{"compound": "TaRe2B6", "space_group": "No. 166", "method": "DFT-r2SCAN", "formation enthalpy [eV per atom]": -0.51}
{"compound": "LiTcO3", "space_group": "No. 161", "method": "DFT-r2SCAN", "maximum on-site magnetic moment [μ_B]": 0.92, "net magnetization [T]": 0.00, "absolute spin polarisation at the Fermi level [%]": 0.0, "E(lowest non-FM order) − E(FM) [meV per magnetic atom]": -56}
{"compound": "SiPS2", "space_group": "No. 10", "method": "r²SCAN+rVV10", "calculated band-gap energy [eV]": 1.30}
{"compound": "KSrZr2F11", "space_group": "No. 71", "method": "DFT-r2SCAN", "atomic volume [A^3/atom]": 16.1}
{"compound": "AuVS2", "space_group": "P63/mmc", "method": "DFT-r2SCAN", "formation enthalpy [eV per atom]": -0.83}
{"compound": "BaFe2Te3", "space_group": "No. 6", "method": "r²SCAN+rVV10", "net spin moment [μB/atom]": 0.00}
{"compound": "Zr5Sb3P", "space_group": "P63/mcm", "method": "DFT-r2SCAN", "net spin moment [μB/atom]": 0.00}
{"compound": "CsFe2F6", "space_group": "No. 74", "method": "DFT-HSE06", "calculated min. direct gap [eV]": 1.46, "volumetric mass density [g/cm^3]": 4.04}
{"compound": "Cr3MoO8", "space_group": "No. 71", "method": "PBE+U", "formation enthalpy [eV per atom]": -2.12}
{"compound": "Sr3MgCoO6", "space_group": "No. 167", "system": "u: 6.0, double counting: following, kelvin: 600", "method": "PBEsol+DMFT at 600 K with U = 6 eV, paramagnetic", "DMFT gap in the paramagnetic phase [eV]": 0.6, "largest long-time local moment (z component, paramagnetic DMFT) [μ_B]": 1.0, "maximum DMFT instantaneous local moment √⟨m_z²⟩ [μ_B]": 1.55}
{"compound": "SnBrCl", "space_group": "Pnma", "method": "HSEsol", "net spin moment [μB/atom]": 0.00}
{"compound": "Ni12Al", "space_group": "No. 148", "method": "DFT-r2SCAN", "volumetric mass density [g/cm^3]": 8.76, "energy above the lowest-energy combination of other phases [meV/atom]": 19, "E_coh per atom [eV per atom]": 4.68, "DOS at the Fermi level [per eV per atom]": 0.89}
{"compound": "K2Sn(NH2)6", "space_group": "R-3", "method": "DFT-r2SCAN", "volumetric mass density [g/cm^3]": 2.11, "energy above the lowest-energy combination of other phases [meV/atom]": -22, "E_coh per atom [eV per atom]": 3.30, "experiment": "K2Sn(NH2)6 (R-3m): density = 2.15 g/cm³ (powder)"}
{"compound": "monoclinic Cu2SiS3", "system": "compare: mixture", "method": "PBEsol against the same mixture", "PBEsol energy relative to the mixture of competing phases [meV/atom]": 2}
{"compound": "LaCd2", "space_group": "No. 191", "method": "DFT-r2SCAN", "K_0 [GPa]": 47}
{"compound": "MnTcF6", "space_group": "No. 102", "method": "DFT-r2SCAN", "volumetric mass density [g/cm^3]": 3.94, "E_coh per atom [eV per atom]": 4.47}
{"compound": "MnB2O4", "space_group": "I-4", "system": "start: r²SCAN", "method": "spin-polarised G0W0@r²SCAN", "energy of the lowest unoccupied d state above the CBM (G0W0 from r2SCAN) [eV]": 0.00}
{"compound": "Li3MgZn2As3", "space_group": "No. 44", "method": "r²SCANh", "calculated band-gap energy [eV]": 1.96}
{"compound": "Ra5PdTl2", "space_group": "Fmmm", "method": "DFT-r2SCAN", "atomic volume [A^3/atom]": 46.0}
{"compound": "double perovskite Y2CoRuO6", "method": "DFT-r2SCAN", "volumetric mass density [g/cm^3]": 6.35, "energy above the lowest-energy combination of other phases [meV/atom]": 54, "E_coh per atom [eV per atom]": 6.16}
{"compound": "Na2Cu2ZnSe3", "space_group": "No. 186", "method": "DFT-r2SCAN", "formation enthalpy [eV per atom]": -0.75}
{"compound": "Rb2CuRhI6", "space_group": "Fm-3m", "method": "DFT-HSE06", "calculated band-gap energy [eV]": 0.35}
{"compound": "epsilon-iron(III) oxide-hydroxide", "space_group": "No. 31", "method": "DFT-HSE06", "calculated band-gap energy [eV]": 3.20}
{"compound": "potassium bromoplatinate", "space_group": "No. 14", "method": "r²SCAN+D3", "net spin moment [μB/atom]": 0.00}
{"compound": "half-Heusler LiInSn", "method": "HSE06 with spin-orbit coupling", "calculated band-gap energy [eV]": 0.00}
{"compound": "MgZn3Te4", "space_group": "No. 215", "method": "DFT-r2SCAN", "clamped-ion permittivity ε_∞ computed with the r2SCAN functional": 7.04}
{"compound": "NaCaAu2Si2", "space_group": "P-6m2", "system": "no spin", "method": "DFT-r2SCAN", "K_0 [GPa]": 76}
{"compound": "NbPdP8", "space_group": "P-1", "method": "DFT-r2SCAN", "shear elastic modulus [GPa]": 56, "Young's modulus [GPa]": 140}
{"compound": "Co4Ni", "space_group": "No. 166", "method": "DFT-r2SCAN", "net spin moment [μB/atom]": 1.70}
{"compound": "CdNi2O3", "space_group": "P-3m1", "method": "r²SCAN+U", "volumetric mass density [g/cm^3]": 7.42, "energy above the lowest-energy combination of other phases [meV/atom]": 57}
{"compound": "HfFe2Si2", "space_group": "No. 57", "system": "spin polarization neglected", "method": "DFT-PBE", "atomic volume [A^3/atom]": 13.1}
{"compound": "Co3NiSi2", "space_group": "No. 11", "method": "DFT-r2SCAN", "volumetric mass density [g/cm^3]": 7.71, "energy above the lowest-energy combination of other phases [meV/atom]": 10, "E_coh per atom [eV per atom]": 5.06, "DOS at the Fermi level [per eV per atom]": 0.42}